First-principles data

- NaNi₄O₈(001) surface (C2/m): DFT (r2SCAN) γ_surf 0.86 J m-2
- NbMnSi(101) surface (Pnma): DFT (r2SCAN) γ_surf 2.62 J m-2
- V₄MnFe₃(211) surface (P4̄m2): DFT (r2SCAN) γ_surf 2.40 J m-2
- Bi₂Tc₂O₇(010) surface (Ima2): DFT (r2SCAN) γ_surf 1.25 J m-2
- Bi2FeO5 (P1), (1-10) surface: DFT (r2SCAN) (remark: may be polar) γ_surf 0.51 J m-2
- Sr₂AgCdSnBi(011̄3) surface (P3m1): r2SCAN+rVV10 γ_surf 0.82 J m-2
- MnSc2S4 (Imma), (103) surface: DFT (r2SCAN) γ_surf 0.65 J m-2
- LaO(OH) (P2₁/m), (001)-oriented surface: DFT (r2SCAN) γ_surf 0.41 J m-2
- MgTe(011̄4) surface (P3̄m1): r2SCAN+rVV10 γ_surf 0.13 J m-2
- Sc₂FeRh(111) surface (Fm3̄m): DFT (r2SCAN) γ_surf 1.63 J m-2
- CuOsO₃(011̄5) surface (R3̄c): DFT (r2SCAN) γ_surf 1.06 J m-2
- YMgCu₄(111) surface (F4̄3m): DFT (r2SCAN) γ_surf 1.46 J m-2
- TaMnFe₂OsGe(100) surface (Cmc2₁): r2SCAN+rVV10 γ_surf 2.56 J m-2
- BiRu₃O₉(0001) surface (P3c1): r2SCAN+rVV10 (remark: may be polar) γ_surf 1.14 J m-2
- NbNiSi(131) surface (Cmcm): DFT (r2SCAN) γ_surf 2.58 J m-2
- Ba₄Mn₂Hf₂O₁₁(112) surface (P4₂/mmc): DFT (r2SCAN) (remark: perhaps lowered by a distortion) γ_surf 1.72 J m-2